First-principles data

| Crystal | System | Theory | Remark | Result |
|---|---|---|---|---|
| rutile TiO2 supercell (8 formula units) with 5 Zr substituting for Ti | one quasi-random cell, stress-free, space group Imm2, the ideal rutile cell's axes a ≤ b, single domain at 0 K and fixed strain | DFT (PBEsol) | the same calculation in r2SCAN+rVV10 missed its lab check; the cell is polar, so this may be a frozen ferroelectric's response; undoped rutile TiO2 comes out much too soft | ΔD/(ε0 ΔE) along c between E = ±1 MV/cm 59.0; polarization change ΔP along c under an applied field of 1 MV/cm 5.14 μC cm⁻²; dielectric energy density at an applied field of 1 MV/cm in the c direction 2.54 J/cm³ |
| rutile TiO2 with 1 Sn for Ti in 8 formula units | stress-free, space group C2/m, the ideal rutile cell's axes a ≤ b, single domain at 0 K and fixed strain | DFT-LDA | the same calculation in r2SCAN+rVV10 missed its lab check; undoped rutile TiO2 comes out much too soft | ΔD/(ε0 ΔE) along c between E = ±1 MV/cm 164; polarization change ΔP along c under an applied field of 1 MV/cm 14.45 μC cm⁻²; dielectric energy density at an applied field of 1 MV/cm in the c direction 6.65 J/cm³ |
| (N, F) co-doped anatase TiO2 (1 N_O + 1 F_O in 8 f.u.) | lowest arrangement found, stress-free, space group Cmm2, the ideal anatase cell's axes a ≤ b, single domain at 0 K and fixed strain | r2SCAN+rVV10 with PBEsol's Born charges and ε∞ | this method missed its lab check | large-signal permittivity along b over ±1 MV/cm 60.1; b-axis polarisation at 1 MV/cm relative to zero field 5.23 μC cm⁻²; energy stored per unit volume in a 1 MV/cm field parallel to b 2.60 J/cm³ |
| rutile TiO2 supercell (8 formula units) with 3 Si substituting for Ti | one quasi-random cell, stress-free, space group P-1, the ideal rutile cell's axes a ≤ b, single domain at 0 K and fixed strain | r2SCAN+rVV10 with PBEsol's Born charges and ε∞ | this method missed its lab check; functionals give different space groups; undoped rutile TiO2 comes out much too soft | large-signal permittivity along b over ±1 MV/cm 51.0; b-axis polarisation at 1 MV/cm relative to zero field 4.43 μC cm⁻²; energy stored per unit volume in a 1 MV/cm field parallel to b 2.20 J/cm³ |
| a (101) superlattice of rutile TiO2 and HfO2 | 2 and 1 cation planes in turn, stress-free, space group P21/c, the ideal rutile cell's axes, single domain at 0 K and fixed strain | r2SCAN+rVV10 with PBEsol's Born charges and ε∞ | this method missed its lab check; the rutile cell can't hold a distortion that may lower it; undoped rutile TiO2 comes out much too soft | finite-field dielectric constant along the stacking direction between ±1 MV/cm 77.1; P(1 MV/cm) − P(0) normal to the layers 6.74 μC cm⁻²; energy storage density at 1 MV/cm perpendicular to the layers 3.37 J/cm³ |
| aluminum-doped TiO2 anatase (2 Al in place of titanium and 1 vacant oxygen site in 8 formula units) | lowest arrangement found, (001) film at -2% biaxial strain, space group P-1, the ideal anatase cell's axes a ≤ b, single domain at 0 K and fixed strain | DFT (PBEsol) | the same calculation in r2SCAN+rVV10 missed its lab check; the anatase cell is partly reconstructed; functionals give different forms of the anatase cell; its symmetry isn't settled | out-of-plane dielectric constant between fields of ±1 MV/cm 19.1; change in out-of-plane polarization from 0 to 1 MV/cm 1.60 μC cm⁻²; volumetric energy storage density (ESD) at 1 MV/cm applied across the film thickness 0.79 J/cm³ |
| rutile TiO2 with 1 Ti replaced by Al and 1 interstitial lithium in a supercell of 16 formula units | lowest arrangement found, stress-free, space group Cm, the ideal rutile cell's axes a ≤ b, single domain at 0 K and fixed strain | r2SCAN+rVV10 with PBEsol's Born charges and ε∞ | this method missed its lab check; the rutile cell can't hold a distortion that may lower it; undoped rutile TiO2 comes out much too soft | ΔD/(ε0 ΔE) along c between E = ±1 MV/cm 136; polarization change ΔP along c under an applied field of 1 MV/cm 11.97 μC cm⁻²; dielectric energy density at an applied field of 1 MV/cm in the c direction 5.88 J/cm³ |
| TiO2 in the rutile structure with Ga on 2 of the Ti sites and 1 O site left vacant in 8 formula units | lowest arrangement found, (001) film at +2% biaxial strain, space group P1, the ideal rutile cell's axes a ≤ b, single domain at 0 K and fixed strain | DFT (PBEsol) | the same calculation in r2SCAN+rVV10 missed its lab check; the cell is polar, so this may be a frozen ferroelectric's response; undoped rutile TiO2 comes out much too soft | out-of-plane dielectric constant between fields of ±1 MV/cm 55.1; field-induced polarization perpendicular to the film at 1 MV/cm, for the stiffer field polarity 4.75 μC cm⁻²; energy stored per unit volume at a through-thickness field of 1 MV/cm of the stiffer polarity 2.36 J/cm³ |
| perovskite modification of SrTiO3 | (110) film clamped to the lattice of SrRuO3, space group Cc, pseudocubic axes a ≤ b, single domain at 0 K and fixed strain | DFT-LDA | the same calculation in r2SCAN+rVV10 missed its lab check; functionals disagree on how polar it is; seems to include a switch that may be irreversible; the cell is polar, so this may be a frozen ferroelectric's response; omits the quantum motion that keeps real SrTiO3 non-polar | out-of-plane dielectric constant between fields of ±1 MV/cm 245; field-induced polarization perpendicular to the film at 1 MV/cm, for the stiffer field polarity 17.42 μC cm⁻²; energy stored per unit volume at a through-thickness field of 1 MV/cm of the stiffer polarity 5.80 J/cm³ |
| TiO2 (rutile) | (001) film strained 50% of the way to the lattice of SnO2, space group I-4, the ideal rutile cell's axes a ≤ b, single domain at 0 K and fixed strain | DFT-LDA | the same calculation in r2SCAN+rVV10 missed its lab check; its symmetry isn't settled; undoped rutile TiO2 comes out much too soft | out-of-plane dielectric constant between fields of ±1 MV/cm 389; change in out-of-plane polarization from 0 to 1 MV/cm 34.33 μC cm⁻²; volumetric energy storage density (ESD) at 1 MV/cm applied across the film thickness 14.16 J/cm³ |
| rutile TiO2 | (001) film clamped to the lattice of WO2, space group I-4, the ideal rutile cell's axes a ≤ b, single domain at 0 K and fixed strain | DFT (PBEsol) | the same calculation in r2SCAN+rVV10 missed its lab check; undoped rutile TiO2 comes out much too soft | out-of-plane dielectric constant between fields of ±1 MV/cm 72.5; change in out-of-plane polarization from 0 to 1 MV/cm 6.33 μC cm⁻²; volumetric energy storage density (ESD) at 1 MV/cm applied across the film thickness 3.14 J/cm³ |
| anatase TiO2 with 1 Mg for Ti and 1 interstitial Mg in 16 formula units | lowest arrangement found, stress-free, space group Pmm2, the ideal anatase cell's axes a ≤ b, single domain at 0 K and fixed strain | r2SCAN+rVV10 with PBEsol's Born charges and ε∞ | this method missed its lab check; the cell is polar, so this may be a frozen ferroelectric's response | dielectric constant along a between fields of ±1 MV/cm 74.4; ΔPa at E = 1 MV/cm 6.50 μC cm⁻²; stored energy density at 1 MV/cm along a 3.05 J/cm³ |
| Ruddlesden-Popper Sr4Ti3O10 | (001) film at -2% biaxial strain, space group Cmce, the ideal Ruddlesden-Popper cell's axes a ≤ b, single domain at 0 K and fixed strain | DFT (PBEsol) | the same calculation in r2SCAN+rVV10 missed its lab check | out-of-plane dielectric constant between fields of ±1 MV/cm 53.9; change in out-of-plane polarization from 0 to 1 MV/cm 4.68 μC cm⁻²; volumetric energy storage density (ESD) at 1 MV/cm applied across the film thickness 2.33 J/cm³ |
| Pb-doped Sr3Ti2O7 (Ruddlesden-Popper phase, 2 Sr replaced per 2 formula units) | lowest arrangement found, stress-free, space group P-1, the ideal Ruddlesden-Popper cell's axes a ≤ b, single domain at 0 K and fixed strain | DFT-LDA | the same calculation in r2SCAN+rVV10 missed its lab check | dielectric constant along a between fields of ±1 MV/cm 118; ΔPa at E = 1 MV/cm 10.39 μC cm⁻²; stored energy density at 1 MV/cm along a 4.84 J/cm³ |
| La/Al co-doped SrTiO3 perovskite (3 La replacing Sr and 3 Al replacing Ti per 8 f.u.) | one quasi-random cell, stress-free, space group P1, pseudocubic axes a ≤ b ≤ c, single domain at 0 K and fixed strain | DFT-LDA | the same calculation in r2SCAN+rVV10 missed its lab check; omits the quantum motion that keeps real SrTiO3 non-polar | large-signal permittivity along b over ±1 MV/cm 84.4; induced polarisation along the b axis at 1 MV/cm, in the stiffer sense 7.27 μC cm⁻²; stored energy density at 1 MV/cm along the b axis for the stiffer field polarity 3.38 J/cm³; induced dipole moment per unit volume at 1 MV/cm along the dielectrically softer sense of b 7.50 μC cm⁻²; Wst (1 MV/cm, E ∥ b, softer sense) 3.51 J/cm³ |
| anatase TiO2 | (100) film at +0.5% biaxial strain, space group Imma, the ideal anatase cell's axes, single domain at 0 K and fixed strain | DFT (PBEsol) | the same calculation in r2SCAN+rVV10 missed its lab check | out-of-plane dielectric constant between fields of ±1 MV/cm 59.4; change in out-of-plane polarization from 0 to 1 MV/cm 5.17 μC cm⁻²; volumetric energy storage density (ESD) at 1 MV/cm applied across the film thickness 2.57 J/cm³ |
| perovskite modification of PrScO3 | stress-free, space group Pnma, pseudocubic axes a ≤ b ≤ c, single domain at 0 K and fixed strain | DFT (PBEsol) | not checked against measurements | ΔD/(ε0 ΔE) along c between E = ±1 MV/cm 25.4; polarization change ΔP along c under an applied field of 1 MV/cm 2.16 μC cm⁻²; dielectric energy density at an applied field of 1 MV/cm in the c direction 1.08 J/cm³ |
| a (001) superlattice of anatase TiO2 and HfO2 | 2 and 2 cation planes in turn, stress-free, space group P21/m, the ideal anatase cell's axes a ≤ b, single domain at 0 K and fixed strain | DFT (PBEsol) | the same calculation in r2SCAN+rVV10 missed its lab check | finite-field dielectric constant along the stacking direction between ±1 MV/cm 17.3; P(1 MV/cm) − P(0) normal to the layers 1.44 μC cm⁻²; energy storage density at 1 MV/cm perpendicular to the layers 0.72 J/cm³ |
| perovskite CaTiO3 with 2 Ga substituting for Ti and 1 O vacancy per 8 formula units | lowest arrangement found, stress-free, space group Pm, pseudocubic axes a ≤ b ≤ c, single domain at 0 K and fixed strain | DFT (PBEsol) | the same calculation in r2SCAN+rVV10 missed its lab check; the cell is polar, so this may be a frozen ferroelectric's response; r2SCAN+rVV10 overestimates undoped CaTiO3's permittivity | ΔD/(ε0 ΔE) along c between E = ±1 MV/cm 145; polarization change ΔP along c under an applied field of 1 MV/cm 12.77 μC cm⁻²; dielectric energy density at an applied field of 1 MV/cm in the c direction 4.79 J/cm³ |
| perovskite LaAlO3 | stress-free, space group Imma, pseudocubic axes a ≤ b ≤ c, single domain at 0 K and fixed strain | DFT (PBEsol) | not checked against measurements | large-signal permittivity along b over ±1 MV/cm 27.0; b-axis polarisation at 1 MV/cm relative to zero field 2.31 μC cm⁻²; energy stored per unit volume in a 1 MV/cm field parallel to b 1.15 J/cm³ |
| MgO in the rock-salt structure with Ba occupying 2 of the 16 Mg sites in the cell | one quasi-random cell, stress-free, space group Fmm2, pseudocubic axes a ≤ b ≤ c, single domain at 0 K and fixed strain | DFT (PBEsol) | not checked against measurements; the rock-salt cell is partly reconstructed; r2SCAN+rVV10 misses the rise in permittivity seen in real (Be,Mg)O films | ΔD/(ε0 ΔE) along c between E = ±1 MV/cm 13.3; induced dipole moment per unit volume at 1 MV/cm along +c or −c, whichever is dielectrically stiffer 1.08 μC cm⁻²; U_stored (1 MV/cm, E ∥ c, stiffer polarity) 0.53 J/cm³; induced polarization at 1 MV/cm in the softer direction along the c axis 1.11 μC cm⁻²; capacitive energy density at a c-axis field of 1 MV/cm (dielectrically softer polarity) 0.56 J/cm³ |
| MgO in the rock-salt structure with Be occupying 1 of the 16 Mg sites in the cell | (111) film at +2% biaxial strain, space group Cm, pseudocubic axes a ≤ b ≤ c, single domain at 0 K and fixed strain | r2SCAN+rVV10 with PBEsol's Born charges and ε∞ | not checked against measurements; r2SCAN+rVV10 misses the rise in permittivity seen in real (Be,Mg)O films | out-of-plane dielectric constant between fields of ±1 MV/cm 10.3; change in out-of-plane polarization from 0 to 1 MV/cm 0.83 μC cm⁻²; volumetric energy storage density (ESD) at 1 MV/cm applied across the film thickness 0.41 J/cm³ |
| MgO/BeO superlattice (rock salt, (111) orientation) | 4 and 2 cation planes in turn, stress-free, space group Cm, pseudocubic axes a ≤ b ≤ c, single domain at 0 K and fixed strain | DFT (PBEsol) | not checked against measurements; the rock-salt cell is partly reconstructed; functionals give different space groups; r2SCAN+rVV10 misses the rise in permittivity seen in real (Be,Mg)O films | finite-field dielectric constant along the stacking direction between ±1 MV/cm 10.2; P(1 MV/cm) − P(0) normal to the layers 0.81 μC cm⁻²; energy storage density at 1 MV/cm perpendicular to the layers 0.41 J/cm³ |
| Ruddlesden–Popper (RP) compound Sr2TiO4 | (001) film at -0.5% biaxial strain, space group I4/mmm, the ideal Ruddlesden-Popper cell's axes a ≤ b, single domain at 0 K and fixed strain | DFT-LDA | the same calculation in r2SCAN+rVV10 missed its lab check | out-of-plane dielectric constant between fields of ±1 MV/cm 19.1; change in out-of-plane polarization from 0 to 1 MV/cm 1.60 μC cm⁻²; volumetric energy storage density (ESD) at 1 MV/cm applied across the film thickness 0.80 J/cm³ |
| a (110) superlattice of rutile TiO2 and GeO2 | 3 and 1 cation planes in turn, stress-free, space group Pmmm, the ideal rutile cell's axes a ≤ b, single domain at 0 K and fixed strain | DFT-LDA | the same calculation in r2SCAN+rVV10 missed its lab check; undoped rutile TiO2 comes out much too soft | finite-field dielectric constant along the stacking direction between ±1 MV/cm 47.1; P(1 MV/cm) − P(0) normal to the layers 4.08 μC cm⁻²; energy storage density at 1 MV/cm perpendicular to the layers 2.04 J/cm³ |
| perovskite modification of SrTiO3 | (110) film clamped to the lattice of SrNbO3, space group Cc, pseudocubic axes a ≤ b, single domain at 0 K and fixed strain | r2SCAN+rVV10 with PBEsol's Born charges and ε∞ | this method missed its lab check; the cell is polar, so this may be a frozen ferroelectric's response; omits the quantum motion that keeps real SrTiO3 non-polar | out-of-plane dielectric constant between fields of ±1 MV/cm 88.7; change in out-of-plane polarization from 0 to 1 MV/cm 7.77 μC cm⁻²; volumetric energy storage density (ESD) at 1 MV/cm applied across the film thickness 4.27 J/cm³ |
| a (100) superlattice of rutile TiO2 and GeO2 | 2 and 2 cation planes in turn, stress-free, space group Pmn21, the ideal rutile cell's axes, single domain at 0 K and fixed strain | DFT (PBEsol) | the same calculation in r2SCAN+rVV10 missed its lab check; undoped rutile TiO2 comes out much too soft | finite-field dielectric constant along the stacking direction between ±1 MV/cm 28.2; P(1 MV/cm) − P(0) normal to the layers 2.41 μC cm⁻²; energy storage density at 1 MV/cm perpendicular to the layers 1.19 J/cm³ |
| perovskite modification of KNbO3 | (001) film at -1% biaxial strain, space group P4mm, pseudocubic axes a ≤ b, single domain at 0 K and fixed strain | DFT-LDA | the same calculation in r2SCAN+rVV10 missed its lab check; functionals give different space groups; the cell is polar, so this may be a frozen ferroelectric's response | out-of-plane dielectric constant between fields of ±1 MV/cm 26.2; field-induced polarization perpendicular to the film at 1 MV/cm, for the stiffer field polarity 2.11 μC cm⁻²; energy stored per unit volume at a through-thickness field of 1 MV/cm of the stiffer polarity 1.04 J/cm³ |
| MgO in the rock-salt structure with Be occupying 2 of the 16 Mg sites in the cell | one quasi-random cell, (001) film at +1% biaxial strain, space group P1, pseudocubic axes a ≤ b, single domain at 0 K and fixed strain | DFT (PBEsol) | not checked against measurements; r2SCAN+rVV10 misses the rise in permittivity seen in real (Be,Mg)O films | out-of-plane dielectric constant between fields of ±1 MV/cm 9.38; change in out-of-plane polarization from 0 to 1 MV/cm 0.74 μC cm⁻²; volumetric energy storage density (ESD) at 1 MV/cm applied across the film thickness 0.37 J/cm³ |
| anatase TiO2 with 1 Pb for Ti and 1 O vacancy in 12 formula units | lowest arrangement found, stress-free, space group P1, the ideal anatase cell's axes a ≤ b, single domain at 0 K and fixed strain | DFT (PBEsol) | the same calculation in r2SCAN+rVV10 missed its lab check; the anatase cell is partly reconstructed | large-signal permittivity along b over ±1 MV/cm 46.5; induced polarisation along the b axis at 1 MV/cm, in the stiffer sense 3.92 μC cm⁻²; stored energy density at 1 MV/cm along the b axis for the stiffer field polarity 1.93 J/cm³; induced dipole moment per unit volume at 1 MV/cm along the dielectrically softer sense of b 4.13 μC cm⁻²; Wst (1 MV/cm, E ∥ b, softer sense) 2.07 J/cm³ |
| Ruddlesden-Popper Ca3Zr2O7 | (001) film at +2% biaxial strain, space group Cmc21, the ideal Ruddlesden-Popper cell's axes a ≤ b, single domain at 0 K and fixed strain | DFT (PBEsol) | not checked against measurements; the cell is polar, so this may be a frozen ferroelectric's response | out-of-plane dielectric constant between fields of ±1 MV/cm 21.3; change in out-of-plane polarization from 0 to 1 MV/cm 1.80 μC cm⁻²; volumetric energy storage density (ESD) at 1 MV/cm applied across the film thickness 0.90 J/cm³ |
| TiO2 in the rutile structure with Al on 2 of the Ti sites and 1 O site left vacant in 8 formula units | lowest arrangement found, (101) film strained 50% of the way to the lattice of SnO2, space group P1, the ideal rutile cell's axes, single domain at 0 K and fixed strain | DFT (PBEsol) | the same calculation in r2SCAN+rVV10 missed its lab check; the cell is polar, so this may be a frozen ferroelectric's response; undoped rutile TiO2 comes out much too soft | out-of-plane dielectric constant between fields of ±1 MV/cm 75.5; field-induced polarization perpendicular to the film at 1 MV/cm, for the stiffer field polarity 6.20 μC cm⁻²; energy stored per unit volume at a through-thickness field of 1 MV/cm of the stiffer polarity 2.99 J/cm³ |